Simulation summary

amorphous SiO2 with a surface OH concentration of 4.1 × 10¹⁴ cm⁻², etch step (*O)2SiF2 + HCOOH(g) → (*O)SiF2(OCHO) + *OH (HCOOH breaking the Si-O back bond; once the site has reacted with 1 HF), at the Si that starts bonded to F at 1.57, F at 1.58, O at 1.60 and O at 1.61 Å, whose 1.61 Å bond breaks, 1.45 nm² cell; RPBE//r2SCAN+rVV10 (remark: r2SCAN+rVV10 missed its lab check on barriers; one patch of a glass that a learned potential made; one site of one small amorphous model; the surface is metastable, as it has a lower form); activation energy from the adsorbed state: 1.04 eV; barrier height relative to the separated reactants: 0.83 eV; backward barrier: 0.30 eV
(100) silicon with a 2×1 dimer reconstruction and every dimer atom singly H-terminated, etch step (*O)(*Si)(*SiH)SiH + HCl(g) → (*O)(*SiH)SiHCl + *SiH (HCl breaking the Si-Si back bond; O inserted in one of its back bonds), 1.18 nm² cell; rev-vdW-DF2//r2SCAN+rVV10 (remark: r2SCAN+rVV10 missed its lab check on barriers); activation energy from the adsorbed state: 1.34 eV; barrier height relative to the separated reactants: 1.17 eV; backward barrier: 2.01 eV; ΔE‡_overall (maximum of E_j − E_i with state j after state i): 1.34 eV